First-principles data

1. AgBaO2 (Cmmm, orthorhombic): vdW-DF mean atomic volume 18.1 Å³/atom
2. Cu4CdHgSn2Te8 (Amm2): PET-MAD-S 1.6+D3(BJ) (machine-learned potential) mean atomic volume 29.8 Å³/atom